At the PBE0-D3(BJ) level, gaseous SiH3OH shows a molecular dipole moment of 1.28 D, an energy of the highest occupied molecular orbital (HOMO) of -8.76 eV, a computed E$_{LUMO}$ − E$_{HOMO}$ of 8.26 eV, a vibrational zero-point energy of 100.8 kJ/mol and a standard absolute entropy, 298 K of 258 J/(mol K).
According to PBE0-D3(BJ), gaseous GePh4 has a μ of 0.01 D, a HOMO eigenvalue of -7.12 eV, a computed ΔE$_{HOMO}$-LUMO of 6.39 eV, a zero-point correction of 956.9 kJ/mol, a S⦵(298 K) of 628 J/(mol K) and a harmonic frequency of the mode with the highest IR intensity of 723 1/cm.
According to ωB97M-V without VV10//ωB97X-D3(BJ), gaseous TiF3(NMe2) (name: (dimethylamido)trifluorotitanium) has a dipole moment μ of 3.53 D.
At the scalar-relativistic r²SCAN level, the isolated neutral Ge–Kr diatomic system (lowest state identified, negative values mean the krypton end is negative) shows a dipole moment at a separation of 0.25 Å of -0.76 D, a dipole moment at a separation of 0.3 Å of 4.49 D, a dipole moment at a separation of 0.35 Å of 4.03 D, a dipole moment at a separation of 0.4 Å of 3.06 D, a dipole moment at a separation of 0.45 Å of 1.33 D and a dipole moment at a separation of 0.5 Å of 0.83 D.
According to scalar-relativistic r²SCAN, the isolated neutral Na–W diatomic system (lowest state identified, negative values mean the tungsten end is negative) has a dipole moment at a separation of 0.6 Å of 1.07 D, a dipole moment at a separation of 0.7 Å of 0.11 D, a dipole moment at a separation of 0.8 Å of 0.04 D, a dipole moment at a separation of 0.9 Å of 1.49 D, a dipole moment at a separation of 1 Å of -2.82 D and a dipole moment at a separation of 1.1 Å of -2.72 D.
At the PBE0-D3(BJ) level, gaseous BCl2(NHiPr) shows a μ of 3.21 D, a HOMO eigenvalue of -7.87 eV, a computed ΔE$_{HOMO}$-LUMO of 7.53 eV, a zero-point correction of 312.1 kJ/mol, a S⦵(298 K) of 387 J/(mol K) and a harmonic frequency of the mode with the highest IR intensity of 1540 1/cm.
At the scalar-relativistic r²SCAN level, the isolated neutral Li–Ga diatomic system (lowest state identified, negative values mean the gallium end is negative) shows a dipole moment at a separation of 0.3 Å of -1.38 D, a dipole moment at a separation of 0.35 Å of -1.62 D, a dipole moment at a separation of 0.4 Å of -1.90 D, a dipole moment at a separation of 0.45 Å of -2.22 D, a dipole moment at a separation of 0.5 Å of -2.54 D and a dipole moment at a separation of 0.6 Å of -2.84 D.
At the scalar-relativistic r²SCAN level, the isolated neutral Nb–In diatomic system (lowest state identified, negative values mean the indium end is negative) shows a dipole moment at a separation of 1.4 Å of -5.47 D, a dipole moment at a separation of 1.5 Å of -4.94 D, a dipole moment at a separation of 1.6 Å of -2.30 D, a dipole moment at a separation of 1.8 Å of -2.37 D, a dipole moment at a separation of 2 Å of -0.77 D and a dipole moment at a separation of 2.2 Å of -1.04 D.
According to ωB97M-V without VV10//ωB97X-D3(BJ), gaseous WO2(NMe2)2 (name: bis(dimethylamido)dioxotungsten) has a dipole moment μ of 4.98 D.
At the PBE0-D3(BJ) level, gaseous [ZnCl(OAc)]2 shows a μ of 0.01 D, a HOMO eigenvalue of -8.39 eV, a computed ΔE$_{HOMO}$-LUMO of 7.37 eV, a zero-point correction of 278.6 kJ/mol, a S⦵(298 K) of 556 J/(mol K) and a harmonic frequency of the mode with the highest IR intensity of 1521 1/cm.
According to ωB97M-V without VV10//ωB97X-D3(BJ), gaseous TaCl4(NC4H8) (name: tetrachloro(pyrrolidino)tantalum) has a dipole moment μ of 5.06 D.
According to PBE0-D3(BJ), gaseous Ti(allyl)Cl3 has a μ of 3.78 D, a HOMO eigenvalue of -7.38 eV, a computed ΔE$_{HOMO}$-LUMO of 4.14 eV, a zero-point correction of 195.3 kJ/mol, a S⦵(298 K) of 420 J/(mol K) and a harmonic frequency of the mode with the highest IR intensity of 494 1/cm.
At the rev-vdW-DF2 level, gaseous Co(C6H12N3S2)3 (C6H12N3S2 has SMILES CN(C)C(=S)N=C([S-])N(C)C) (from the crystal with space group Pca21, 4 formula units per primitive cell) shows a μ of 3.31 D and an average Co-S bond distance of 2.240 Å.
According to ωB97M-V without VV10//ωB97X-D3(BJ), gaseous Li(Me-amd) (name: (N,N'-dimethylacetamidinato)lithium) has a dipole moment μ of 2.09 D.
At the ωB97M-V without VV10//ωB97X-D3(BJ) level, gaseous Sn(allyl)Me3 (name: (allyl)trimethyltin) shows a dipole moment μ of 0.80 D.
According to ωB97M-V without VV10//ωB97X-D3(BJ), gaseous NiCp (name: (cyclopentadienyl)nickel) has a dipole moment μ of 2.42 D.